With r²SCAN+rVV10, we obtain for a t-HfO2 (001) slab in vacuum (P42/nmc, 8 cation layers) (indexed on a 3.6 × 3.6 × 5.2 Å cell, with 2 × (O replaced by 2 F) on each face per 25 Å² cell) (remark: not checked against measurements; it may have no barrier to the lower form; only metastable) a cation layer 1 effective coordination number (layers numbered from the surface, mean of top and bottom) of 6.5. With r²SCAN+rVV10, we obtain for a free-standing (101) film of 8 cation layers cut from non-polar orthorhombic (Pbcn) Hf0.5Zr0.5O2 (indexed on a 4.9 × 5.7 × 5.2 Å cell, Hf and Zr in alternate planes, with 3 H2O taken up on each face per 41 Å² cell) (remark: not checked against measurements) a cation layer 1 effective coordination number (layers numbered from the surface, mean of top and bottom) of 5.55, a cation layer 2 effective coordination number (layers numbered from the surface, mean of top and bottom) of 5.9, a cation layer 3 effective coordination number (layers numbered from the surface, mean of top and bottom) of 5.8 and a cation layer 4 effective coordination number (layers numbered from the surface, mean of top and bottom) of 5.8. With r²SCAN+rVV10, we obtain for a cubic-derived (Fm-3m) ZrO2 (111) film with 5 layers of metal ions and vacuum on both sides (with 1 HF taken up on each face per 45 Å² cell) (remark: not checked against measurements; the film left that phase as it relaxed, and what it became depends on the search) a cation layer 1 effective coordination number (layers numbered from the surface, mean of top and bottom) of 6.0, a cation layer 2 effective coordination number (layers numbered from the surface, mean of top and bottom) of 6.8 and a cation layer 3 effective coordination number (layers numbered from the surface, mean of top and bottom) of 6.9. Calculations on an unsupported (001) slab of rutile TiO2 (space group P42/mnm) containing 10 cation layers (2×2 cell, with 2 × (3 O replaced by 2 N) on each face per 84 Å² cell) with r²SCAN+rVV10 (remark: not checked against measurements) yield an effective coordination number CN_eff for cation plane 1, starting from the termination with the higher vacuum level of 3.6, an effective coordination number CN_eff for cation plane 2, starting from the termination with the higher vacuum level of 4.5, an effective coordination number CN_eff for cation plane 3, starting from the termination with the higher vacuum level of 5.7, an effective coordination number CN_eff for cation plane 4, starting from the termination with the higher vacuum level of 5.8, an effective coordination number CN_eff for cation plane 5, starting from the termination with the higher vacuum level of 5.9 and an effective coordination number CN_eff for cation plane 6, starting from the termination with the higher vacuum level of 5.9. Calculations on a β-Ga2O3(-201) slab in vacuum (6 cation layers, bulk space group C2/m) (indexed on a 12.2 × 3.0 × 5.8 Å cell, 2×1 cell, with 1 × (O replaced by 2 Cl) on each face per 45 Å² cell) with r²SCAN+rVV10 (remark: not checked against measurements) yield a cation layer 1 effective coordination number (layers numbered from the surface, mean of top and bottom) of 4.5, a cation layer 2 effective coordination number (layers numbered from the surface, mean of top and bottom) of 4.9 and a cation layer 3 effective coordination number (layers numbered from the surface, mean of top and bottom) of 4.9.